First-principles data

compound & space group & system & theory & relaxed interlayer spacing d_1,2 (layers numbered from the top) [Å] & relaxed interlayer spacing d_2,3 (layers numbered from the top) [Å] & relaxed interlayer spacing d_3,4 (layers numbered from the top) [Å] \\
\hline
NiAl & Pm-3m & free-standing 5.06 nm thick (110) film, 25 atomic layers & r2SCAN meta-GGA & 2.015 & 2.014 & 2.030 \\